Simulation summary

## Ba-Cu-Au compound BaCu2Au9 (I4_1/amd, no. 141)
r2SCAN results
occupation n_5p per Ba atom: 6.0
centre of gravity of the occupied Ba 5p states with respect to the Fermi energy: -13.57 eV
occupation n_3d per Cu atom: 9.8
centre of gravity of the occupied Cu 3d states with respect to the Fermi energy: -2.42 eV
occupation n_5d per Au atom: 9.8
centre of gravity of the occupied Au 5d states with respect to the Fermi energy: -4.47 eV